DFT results

* Ti2SiCrC4 [P3m1], constrained to the Ti2SiMoC4 lattice: r2SCAN meta-GGA K0 159 GPa
* Fe9Co2Pd [P4/mmm]: r2SCAN meta-GGA K0 186 GPa